At the MACE-MPA-0 (machine-learned potential) level, triclinic WSeTe [P1] (remark: doubtful: it includes the strain energy of another functional's geometry) shows a total energy with respect to the C2/m-ordered phase of 27.01 meV/atom.

According to GGA-PBEsol, orthorhombic MnFeCo3Ni3 [Cmmm] has a total energy with respect to the C2/m-ordered phase of 1.541 meV/atom, a VRH Poisson's ratio of 0.260, a polycrystalline longitudinal elastic wave velocity v_l of 6.035 km/s, a transverse sound velocity v_t of the polycrystalline aggregate of 3.438 km/s and a θ_D from elastic constants of 518.3 K.

According to PBE0, triclinic Hf2ZrSnS8 [P1] (atomic ordering with P1 symmetry) (remark: doubtful: it includes the strain energy of another functional's geometry) has a total energy with respect to the C2/m-ordered phase of 1.179 meV/atom.

At the optPBE-vdW level, triclinic Hf4CN2 [P1] (remark: doubtful: it includes the strain energy of another functional's geometry) shows a total energy with respect to the C2/m-ordered phase of -33.60 meV/atom.

At the r²SCAN-L level, orthorhombic Ti3B2O [Immm] (remark: doubtful: it includes the strain energy of another functional's geometry) shows a total energy with respect to the C2/m-ordered phase of -21.05 meV/atom.

At the HSE06+D3(BJ) level, triclinic Hf3PtSe8 [P1] (atomic ordering with Cm symmetry) (remark: doubtful: it includes the strain energy of another functional's geometry) shows a total energy with respect to the C2/m-ordered phase of 0.107 meV/atom.

At the DFT-LDA level, triclinic WSn2S4Se2 [P-1] (atomic ordering with P-1 symmetry) (remark: doubtful: it includes the strain energy of another functional's geometry) shows a total energy with respect to the C2/m-ordered phase of -61.28 meV/atom.

At the EAM (force field) level, Co2Cu2Ni [P1] shows a total energy with respect to the C2/m-ordered phase of 0.090 meV/atom.